Crystal  Symmetry  Functional  Energy relative to the R-3c structure [meV/atom]
lutetium sesquiselenide (Lu2Se3)  P21/m  r2SCAN+SOC  71.87
tellurium(VI) oxide (TeO3)  Pnna  r²SCAN  44.52